Computed values

PtVGeSi (Pm) (-1.5% biaxial strain in the (001) plane) was studied in PET-OMat-S (machine-learned potential), where its strain energy per atom equals 4.463 meV/atom and its ⟨σ$_{∥}$⟩ (tension positive) equals -3.130 GPa.